With r2SCAN+rVV10, we obtain for Ga4AlSb5 in R3m a shear modulus G of 34 GPa and an elastic modulus (E) of 85 GPa.

Calculations on rutile (titanium dioxide) with DFT-HSE06 yield a net magnetization of 0.00 μB per atom.

Calculations on Ta2BS in P63/mmc with DFT-PBEsol yield an average surface energy of the equilibrium crystal shape of 1.986 J/m², a largest {hkl} Wulff area fraction of 36 %, a flatness of the equilibrium crystal habit of 1.5, an elongation of the equilibrium crystal habit of 1, a sphericity Ψ of the equilibrium particle shape of 0.90 and a nanoparticle formation energy (size 5 nm) of -0.695 eV atom⁻¹.

Calculations on the (011) surface of LiBiSiO4 in Pnma with DFT-r2SCAN yield an ionisation energy of 5.99 eV.

With r2SCAN+rVV10, we obtain for B1 hafnium carbide a volume of 12.4 A^3/atom.

With DFT-r2SCAN, we obtain for the (10-11) surface of Sc2MnNi3 in P63/mmc a γ_surf of 1.93 J/m².

Calculations on (As3S4)(AsF6) in Pbcm with DFT-HSE06 yield a computed minimum direct energy gap of 3.36 eV and a bandgap calculated with spin–orbit coupling (SOC) of 3.19 eV.

Calculations on Ca2AsI in R-3m with DFT-HSE06 yield a computed minimum direct energy gap of 2.56 eV.

Calculations on Nb2MoO8 in P1 with DFT-HSE06 yield a computed minimum direct energy gap of 3.79 eV.

With DD-r2SCANH with spin-orbit coupling, we obtain for TiW2O8 in P2/c a computed bandgap energy of 4.14 eV.

With DFT-r2SCAN, we obtain for Ba2Mg3F10 in C2/m a volume of 13.2 A^3/atom.

With DFT-r2SCAN, we obtain for the (111) surface of Ho2InSe in Cmcm a γ_surf of 0.74 J/m².

Calculations on In8Tc(PF6)7F6 in P1 with DFT-r2SCAN yield a volumetric mass density of 3.66 g/cm3, a decomposition energy (negative if stable) of 105 meV per atom and a crystal binding energy relative to isolated atoms of 4.01 eV atom⁻¹.

With r2SCAN+U, we obtain for CdFe2O(PO4)2 in Pnma a volume of 11.8 A^3/atom.

With DFT-r2SCAN, we obtain for Ba2La2O5 in C2/m a volume of 19.7 A^3/atom.

Experiment gives Ag (Fm-3m) a density of 10.5 g/cm³ (bulk) and a cohesive energy of 284.6 kJ/mol (fcc). Calculations on Ag (silver) with DFT-r2SCAN yield a volumetric mass density of 10.34 g/cm3, a decomposition energy (negative if stable) of 4 meV per atom, a crystal binding energy relative to isolated atoms of 2.86 eV atom⁻¹ and a total density of states (TDOS) at E_F of 0.26 per eV per atom.